Calculated properties

HfZr3O8 (P1) was studied in TPSS, where its orientationally averaged effective hole mass (harmonic average) equals 1.892 m_0.
Within PBE+D3(BJ), W$_{2}$S$_{3}$Te (No. 26) is found to have an orientationally averaged effective hole mass (harmonic average) of 0.835 m_0.
Within PBEsol, InGa$_{2}$AlS$_{6}$ (No. 146) is found to have an orientationally averaged effective hole mass (harmonic average) of 0.615 m_0 and a formation energy referenced to the R3 phases of Ga$_{3}$AlS$_{6}$ and In$_{3}$AlS$_{6}$ of 7.885 meV/atom.
WMo$_{3}$S$_{8}$ (No. 8) was studied in PBE, where its orientationally averaged effective hole mass (harmonic average) equals 0.715 m_0.
Within PBE, YScInN3 (Imm2) (remark: doubtful) is found to have an orientationally averaged effective hole mass (harmonic average) of 0.640 m_0.
Within rev-vdW-DF2, a 2D form of tungsten disulphide (No. 194) (1-layer slab) is found to have an orientationally averaged effective hole mass (harmonic average) of 0.415 m_0.
Within r2SCAN+rVV10, HfZrTiGeO8 (P222) (remark: doubtful) is found to have an orientationally averaged effective hole mass (harmonic average) of 2.659 m_0.
Pb$_{2}$MoWO$_{8}$ (No. 82) was studied in PBEsol, where its orientationally averaged effective hole mass (harmonic average) equals 1.366 m_0, its frequency of the highest optical mode at Γ in the computed cell equals 896.0 cm^-1 and its formation energy referenced to the I41/a phases of PbWO$_{4}$ and PbMoO$_{4}$ equals 0.193 meV/atom.